First-principles data

- wurtzite GaN with Be on 4.17% of the cation sites and O on 4.17% of the anion sites, stress-free, one quasi-random Ga46Be2N46O2 cell, lowest unconstrained path found for polarization reversal in 48 formula units: HSE06 on r2SCAN+rVV10 geometries computed band gap (at the transition state) 3.04 eV
- P42/nmc-phase Hf0.5Zr0.5O2 whose cation sites are 12.5% Bi and whose O sites are 3.12% vacant, the vacancies compensating the dopant, stress-free, one quasi-random Hf14Zr14Bi4O62 cell: r²SCAN (remark: not checked against measurements; the tetragonal cell is distorted, and is tetragonal only on average) computed band gap (counting any defect levels) 3.70 eV
- polar orthorhombic (Pca21) Hf0.5Zr0.5O2 with Mg on 3.12% of the cation sites, compensating vacancies on 1.56% of the O sites and uncompensated vacancies on 3.12% of the O sites, stress-free, one quasi-random Zr16Hf15MgO61 cell: HSE06 (remark: not checked against measurements) computed band gap (counting any defect levels) 2.35 eV
- polar orthorhombic (Pca21) Hf0.5Zr0.5O2 with Sr on 6.25% of the cation sites and compensating vacancies on 3.12% of the O sites, (001) film at 0% biaxial strain, one quasi-random Hf15Zr15Sr2O62 cell: r2SCAN+rVV10 (remark: not checked against measurements) computed band gap (counting any defect levels) 4.02 eV
- polar orthorhombic (Pca21) ZrO2 with La on 6.25% of the cation sites and compensating vacancies on 1.56% of the O sites, (001) film at 0% biaxial strain, one quasi-random Zr30La2O63 cell: HSE06 on r2SCAN+rVV10 geometries (remark: not checked against measurements) computed band gap (counting any defect levels) 4.90 eV
- Y-doped wurtzite Al0.67Sc0.33N with Y on 8.33% of cation sites, (0001) film at +3% biaxial strain, one quasi-random Al28Sc16Y4N48 cell: HSE06 on r2SCAN+rVV10 geometries (remark: this method missed its lab check) computed band gap (counting any defect levels) 3.58 eV
- 180° domain wall parallel to (10-10) in ZnSe (wurtzite, P6_3mc), the zigzag inversion boundary IDB*: r2SCAN+rVV10 (remark: not checked against measurements; small changes of the gap are unreliable) computed band gap (of a single domain, on the supercell's k-mesh) 1.93 eV, computed band gap (with the walls, on the supercell's k-mesh) 1.97 eV, valence band edge relative to a single domain's -0.01 eV, conduction band edge relative to a single domain's 0.03 eV
- two-dimensional GeS monolayer with the SnS-type lattice, relaxed from a polar start: HSE06 on r2SCAN+rVV10 geometries (remark: not checked against measurements) computed band gap 2.40 eV